DFT results

FeNiTi₂O₆ (iron nickel titanium oxide) (R3), (0001) in-plane biaxial strain of -2% by DFT-PBE → lattice parameter a 4.990 Å, c-axis length 14.23 Å, volumetric mass density 4.972 g/cm3, avg. NN distance rNN 1.913 Å, shortest bond length from Ni to its first coordination sphere 2.048 Å, maximum first-shell bond length around nickel 2.119 Å
TiPtSe₂Te₂ (P-3m1), 4 GPa by r2SCAN+rVV10 → DOS within ~0.2 eV of EF 0.472 states/eV per atom, DOS spin polarization near EF 59.49 %, largest local magnetic moment (spin contribution) 0.357 Bohr magnetons
Li2NiH4 (I4/mmm) by DFT-PBEsol → volumetric mass density 2.275 g/cm3, avg. NN distance rNN 1.682 Å, lattice parameter a 4.570 Å, c-axis length 5.355 Å, average distance from the Ni site to its 4 nearest neighbors 1.515 Å
In-Ag-Sn compound In₂Ag₃Sn₂ (C2/m), +1.5% shear deformation between [100] and [010] by PBE+SOC → DOS within ~0.2 eV of EF 0.338 states/eV per atom, ΔE vs. the undeformed cell 0.391 meV atom⁻¹, shear stress component 0.099 GPa
Y-Fe-Ga compound YFeGa₃ (P4/mmm) by DFT-PBE → net magnetization 0.07 μB per atom
ZrRuN₂ (zirconium ruthenium nitride) (R-3m) by HSE06@PBE → calculated smallest direct gap 1.832 eV
luzonite-type InGa3P4 (P-43m) by PET-OMAD-S (machine-learned potential) → E_form -0.33 eV per atom
Cd3B2Pb3C2 (P-6m2), at 16 GPa by revPBE → calculated energy gap 0.00 eV
GeSi₂O₆ (C222), (001) in-plane biaxial strain of -1.5%, no out-of-plane cell relaxation by DFT-PBE → calculated energy gap 4.63 eV
CdCoO3 (P4/mmm), at 4 GPa by DFT-PBEsol → net magnetization 0.47 μB per atom
murdochite-type Mg₆MnO₈ by DFT-PBEsol → largest local magnetic moment (spin contribution) 2.777 Bohr magnetons
GaAlS₃ (gallium aluminum sulfide) (Imma) by DFT-PBE → calculated energy gap 0.00 eV
TaCuAl10 (R-3), +2% uniaxial strain along [0001] by rSCAN → DOS within ~0.4 eV of EF 0.415 states/eV per atom, ΔE vs. the undeformed cell 2.627 meV atom⁻¹, stress along the uniaxial loading direction (positive for tension) 2.517 GPa
IrPtGeSi (P2₁/m), [010] axis strained uniaxially by -4.5% by MACE-MPA-0 (machine-learned potential) → ΔE vs. the undeformed cell 13.23 meV atom⁻¹, stress along the uniaxial loading direction (positive for tension) -5.902 GPa
Al₆SiGe (P-6m2), [1-100] axis strained uniaxially by +3% by DFT-PBE → stress along the uniaxial loading direction (positive for tension) 1.054 GPa
Fe-Co-Ni compound Fe₂CoNi (I4/mmm) by DFT-PBE → E_form -0.01 eV per atom
CdCu₄S₅ (cadmium copper sulfide) (R3m) by DFT-PBEsol → volumetric mass density 4.806 g/cm3, avg. NN distance rNN 2.250 Å, lattice parameter a 3.667 Å, c-axis length 46.91 Å, average distance from the Cu site to its 4 nearest neighbors 2.239 Å
Sc₆InN₇ (scandium indium nitride) (R-3m) by DFT-r2SCAN (remark: doubtful: it includes the strain energy of another functional's geometry) → E_form -1.88 eV per atom
Sn₂GeSi₃N₈ (Pm), [001] axis strained uniaxially by -1.2% by DFT-r2SCAN → maximum first-shell bond length around nitrogen 2.030 Å
Ge5SiN8 (Pm), +2% uniaxial strain along [001], other dimensions held by HSE06@PBE → calculated energy gap 3.45 eV
Ba2ZrTiO6 (I4mm), on the lattice of Pb2ZrTiO6 by DFT-PBE (remark: doubtful) → mh* (harmonic average over directions) 1.268 m_e
HfNF (F-43m), -2.4% uniaxial strain along [111] by GW (G0W0 from LDA) (remark: doubtful: the step to a band edge, which was taken from another method's bands, may not hold here) → calculated energy gap 5.48 eV
ScPb₂AsO₆ (P4/mmm) by DFT-r2SCAN (remark: doubtful: it includes the strain energy of another functional's geometry) → E_form -1.84 eV per atom
MgAl2SiO6 (P-3m1), +3% biaxial strain in the (0001) plane by PBE+D3(BJ) → CBM effective mass 0.43 m_e
SnGeO₂ (P4/nmm) by rev-vdW-DF2 → cell volume per atom 16.0 Å³/atom
GeSiO4 (I-4), +1.5% biaxial strain in the (001) plane by DFT-PBE → ε(0) 4.5
LaPb₂TaO₆ (lanthanum lead tantalum oxide) (Amm2) by r2SCAN+rVV10 (remark: doubtful) → mh* (harmonic average over directions) 0.887 m_e
Mo₂S₃Se (P3m1), [1-100] axis strained uniaxially by +1.2% by PBE+D3(BJ) → cell volume per atom 18.0 Å³/atom
PbFe2SnO6 (P4/mmm) by MACE-MPA-0 (machine-learned potential) → softest optical mode frequency at q = 0 (negative if unstable) -186.4 cm-1
HfMoO₄F₂ (Pmmm) by RPBE → calculated energy gap 0.00 eV
Heusler LaAg₂In, (110) in-plane biaxial strain of -1.5% by vdW-DF-C09 → DOS within ~0.2 eV of EF 0.393 states/eV per atom, average Fermi velocity 5.955 10⁵ m/s, ΔE vs. the undeformed cell 4.345 meV atom⁻¹, ⟨σ∥⟩ (tension positive) -2.077 GPa
InAs (indium arsenide) (P4/mmm), at the lattice parameters of InSb by DFT-r2SCAN (remark: doubtful) → average Fermi velocity 10.79 10⁵ m/s